Calculated properties

LaSi (Cmcm, No. 63) / DFT-r2SCAN / shear modulus: 45 GPa / Young's modulus (Y): 112 GPa
Sr3GeO (Pnma, No. 62) / DFT-r2SCAN / shear modulus: 36 GPa / Young's modulus (Y): 86 GPa
Fe4Co5 (I4/mmm) / DFT-r2SCAN / shear modulus: 121 GPa / Young's modulus (Y): 303 GPa
alpha-GaAsO4 / DFT-r2SCAN / shear modulus: 23 GPa / Young's modulus (Y): 57 GPa
InAl2N3 (Cmc2_1, No. 36) / r2SCAN+rVV10 / shear modulus: 103 GPa / Young's modulus (Y): 261 GPa
PbRe2O6 (R-3m, No. 166) / DFT-r2SCAN / shear modulus: 69 GPa / Young's modulus (Y): 174 GPa
La3AlGe (Pmc2_1, No. 26) / DFT-r2SCAN / shear modulus: 27 GPa / Young's modulus (Y): 68 GPa
MnCo8 (I4/mmm) / DFT-r2SCAN / shear modulus: 81 GPa / Young's modulus (Y): 214 GPa
CaLa2Bi2 (Pnma, No. 62) / DFT-r2SCAN / shear modulus: 19 GPa / Young's modulus (Y): 50 GPa
Sr3PtSn3 (C2/m, No. 12) / DFT-r2SCAN / shear modulus: 26 GPa / Young's modulus (Y): 67 GPa
NbGe2 (I4/mmm, No. 139) / DFT-r2SCAN / shear modulus: 124 GPa / Young's modulus (Y): 292 GPa
Sc2MoAl3 (R-3m, No. 166) / DFT-r2SCAN / shear modulus: 77 GPa / Young's modulus (Y): 188 GPa
β-K2SO4-type Cs2SeO4 (Pnma, No. 62) / r2SCAN+rVV10 / shear modulus: 14 GPa / Young's modulus (Y): 36 GPa
Sc2TeS (R3m, No. 160) / DFT-r2SCAN / shear modulus: 55 GPa / Young's modulus (Y): 137 GPa
ScSe3 (Cmcm, No. 63) / DFT-r2SCAN / shear modulus: 23 GPa / Young's modulus (Y): 60 GPa
Zr2SnC MAX phase / DFT-r2SCAN / shear modulus: 87 GPa / Young's modulus (Y): 215 GPa; vs expt.: Young's modulus 178 GPa (211 MAX phase)